Q: What does DFT-PBE give for B2 MgLi (Pm-3m)?
A: The bulk modulus is 26 GPa.

Q: What does PET-OMat-S (machine-learned potential) give for ordered Zr0.5Ti0.5Si (P21/m, monoclinic)?
A: The bulk modulus is 141 GPa.

Task: estimate the Stillinger-Weber (force field) result for Cd2Zn2S3Se (Pm).
Answer: bulk modulus 70 GPa

Q: What does DFT-PBE give for GaIn2N3 (P-3m1, trigonal) (constrained to the AlIn2N3 lattice)?
A: The bulk modulus is 205 GPa.

Q: What does DFT-PBE give for D022 TaAl3 (I4/mmm, tetragonal)?
A: The bulk modulus is 132 GPa.

In experiments on HgTe (zincblende, F-43m), the bulk modulus is 43 GPa.
Task: estimate the PET-OMat-S (machine-learned potential) result for cinnabar-type HgTe.
Answer: bulk modulus 12 GPa

Experiment gives Rh (Fm-3m) a bulk modulus of 276 GPa (fcc, 298 K, annealed).
Q: What does optB88-vdW give for Rh?
A: The bulk modulus is 258 GPa.

Q: What does DFT-PBE give for TiSiC2 (P-4m2)?
A: The bulk modulus is 180 GPa.

Q: What does DFT-PBE give for B2NP (P-4m2, tetragonal)?
A: The bulk modulus is 221 GPa.

Q: What does DFT-r2SCAN give for Ga3As2Bi (I-4m2) (on the lattice of Ga3As2Sb)?
A: The bulk modulus is 70 GPa.

As measured, ZnSe (F-43m) has a bulk modulus of 62.4 GPa (zincblende).
Task: estimate the PW91 result for ZnSe.
Answer: bulk modulus 58 GPa

Task: estimate the PET-OMat-S (machine-learned potential) result for Ti2Ta2Si3Ge (Pmm2).
Answer: bulk modulus 142 GPa